wurtzite zinc oxide, 10 GPa / GGA-PBE / lattice constant a: 3.216 Å / lattice constant c: 5.185 Å / density: 5.819 g/cm³ / mean distance to the nearest neighbour: 1.959 Å / shortest distance from Zn to its first shell of neighbours: 1.959 Å / longest distance from Zn to its first shell of neighbours: 1.967 Å [measured: ZnO (wurtzite, P63mc) at ambient pressure: a = 3.25, c = 5.21 Å (300 K); ZnO (zincite, P63mc) at ambient pressure: density 5.6 g/cm³ (synthetic)]
Li4Au2GaPb (R3m, No. 160) / PET-OMAD-S (machine-learned potential) / formation energy: -0.45 eV per atom
WGeSi (Cm, No. 8) / GGA-PBEsol / formation energy: -0.22 eV per atom
CePd2Ga2 (P4/nmm), -0.75% biaxial strain in the (110) plane / PET-OMat-S (machine-learned potential) / energy relative to the unstrained cell: 0.081 meV/atom / mean in-plane stress, positive in tension: -0.108 GPa
gallium oxide (Ga2O3) (R-3c, No. 167), lattice parameters set to Sc2O3 values / GGA-PBEsol / hole mass (harmonic mean over directions): 1.552 m_e
D022 titanium trialuminide (I4/mmm, No. 139), uniaxial [110] strain of -0.8% / EAM (force field) (remark: doubtful: it relaxed to a cell whose proportions differ from the given one's by over 8%) / energy relative to the unstrained cell: 0.238 meV/atom / uniaxial stress, positive in tension: -0.578 GPa
Y2Sc2AlInN6 (P2/m), -3% biaxial strain in the (001) plane / GGA-PBEsol / energy relative to the unstrained cell: 31.83 meV/atom / mean in-plane stress, positive in tension: -14.51 GPa
MgGeO3 (C2/m) / GGA-PBE / mean electron effective mass: 0.34 electron masses
h-boron nitride (P6_3/mmc, No. 194), biaxially strained by -2.4% in the (0001) plane / rVV10 / energy relative to the unstrained cell: 36.86 meV/atom / mean in-plane stress, positive in tension: -28.41 GPa
indium oxide (In2O3) (R-3, No. 148) / SevenNet-0 (machine-learned potential) / elastic constant C44: 38.25 GPa / Poisson's ratio (Hill average): 0.311 / longitudinal speed of sound in a polycrystal: 5.297 km/s / transverse speed of sound in a polycrystal: 2.774 km/s / elastic Debye temperature: 382.6 K
Zr2NbN3 (P-3m1, No. 164) / AM05 (remark: doubtful: it includes the strain energy of another functional's geometry) / formation energy: -1.59 eV per atom
Mg5STe4 (R3m, No. 160) / GGA-PBEsol / formation energy: -0.90 eV per atom
Cs3Fe2O4 (Cmcm, No. 63) / PBE+U / formation energy: -1.54 eV per atom
WMoP2As2 (Cm, No. 8) / r²SCAN / shortest distance from As to its first shell of neighbours: 2.282 Å / longest distance from As to its first shell of neighbours: 2.619 Å
HfTiS4 (P-3m1), +2% biaxial strain in the (0001) plane / rev-vdW-DF2 / computed band gap: 0.24 eV
HfTi3 (Imm2, No. 44), uniaxial [100] strain of +2.4% / PET-MAD-S 1.6 (machine-learned potential) / volume: 19.0 Å³ per atom
Cd3Se2Te (P3m1, No. 156), biaxially strained by +2% in the (0001) plane / MACE-MPA-0+D3(BJ) (machine-learned potential) / volume: 31.6 Å³ per atom
Ca2TiTaO6 (P4/mmm, No. 123), 12 GPa / GGA-PBEsol / volume: 11.5 Å³ per atom
Ta2W3Ge5Si5 (Cm), -1.2% uniaxial strain along [010] / PET-OMAD-S (machine-learned potential) / energy relative to the unstrained cell: 2.293 meV/atom / uniaxial stress, positive in tension: -4.368 GPa
Ta6CN2 (P312, No. 149) / PET-OMAD-S (machine-learned potential) / formation energy: -0.96 eV per atom
Pd5Si6 (C2/c, No. 15), 6 GPa / TPSS / density of states within about 0.4 eV of the Fermi level: 0.308 states/eV per atom
ZrTiSiGe (Pmm2, No. 25) / GGA-PBEsol / density of states within about 0.2 eV of the Fermi level: 0.413 states/eV per atom
Ge2In2S5, free-standing 2D crystal / WC / electron affinity: 5.26 eV
KY2CuS4 (Cmcm, No. 63) / GGA-PBEsol / hole mass (harmonic mean over directions): 0.639 m_e